DFT results

| Compound | Case | Method | Remark | Quadrupole coupling C_Q of ¹⁷O [MHz] |
|---|---|---|---|---|
| reduced-density amorphous InGaZnO₄ (ρ = 4.75 g cm⁻³) | O atom (bonded to 1 In, 1 Ga and 1 Zn; 3.52 Å from the defect) at interstitial H (charge +1; as a hydroxyl; nearest metals Ga at 2.5 Å, Ga at 2.5 Å, Zn at 2.6 Å, In at 2.9 Å and In at 3.2 Å) | HSE06 on r²SCAN geometries | such values missed their lab check; a learned potential made the glass; the structure isn't a minimum in HSE06 | 5.56 |